DFT results

compound	symmetry	system	theory	result
CrB-type molybdenum monoboride	-	biaxial ε∥ = +2.4%, (100) plane	HSE06	minimum optical phonon frequency ω_min at the Γ point (imaginary modes negative) 187.6 cm-1
Ir4P4Te3S	R3, No. 146	biaxial ε∥ = -1.5%, (0001) plane	HSE06	minimum optical phonon frequency ω_min at the Γ point (imaginary modes negative) 116.8 cm-1
Mg4TeSe3	Pm-3m, No. 221	under biaxial strain of +2% in the (111) plane, other dimensions fixed	PBEsol+D3(BJ)-ATM	minimum optical phonon frequency ω_min at the Γ point (imaginary modes negative) 50.20 cm-1
TaVGa2	Amm2	+1.6% biaxial strain in the (001) plane, other dimensions held	r2SCAN	minimum optical phonon frequency ω_min at the Γ point (imaginary modes negative) 65.06 cm-1
Cs2NaScH6	Fm-3m	-	PBEsol	minimum optical phonon frequency ω_min at the Γ point (imaginary modes negative) 70.55 cm-1; average high-frequency dielectric constant 3.754; static refractive index n(0) averaged over directions 1.938; birefringence n∥ − n⊥ relative to the optic axis 0.000
AlSiTe3	P-31m, No. 162	at the lattice parameters of InSiTe3	r2SCAN+rVV10	minimum optical phonon frequency ω_min at the Γ point (imaginary modes negative) 64.32 cm-1
POFCl2	P2_1/c, No. 14	-	HSE06+D3(BJ)	minimum optical phonon frequency ω_min at the Γ point (imaginary modes negative) 25.78 cm-1
CuGaSe2 (copper gallium selenide)	P-4m2, No. 115	-	HSE06	minimum optical phonon frequency ω_min at the Γ point (imaginary modes negative) 67.80 cm-1
CoMn3B2	Fmm2, No. 42	at the lattice parameters of PdMn3B2	MACE-MPA-0 (machine-learned potential)	minimum optical phonon frequency ω_min at the Γ point (imaginary modes negative) -173.1 cm-1
Cd8Al	I4/mmm	-	PBEsol	minimum optical phonon frequency ω_min at the Γ point (imaginary modes negative) 49.49 cm-1
PtPbAsO6	P312, No. 149	-	r2SCAN	minimum optical phonon frequency ω_min at the Γ point (imaginary modes negative) 98.00 cm-1
CaGe4O9	C2, No. 5	-	PBEsol	minimum optical phonon frequency ω_min at the Γ point (imaginary modes negative) 93.49 cm-1; average high-frequency dielectric constant 3.593; static refractive index n(0) averaged over directions 1.895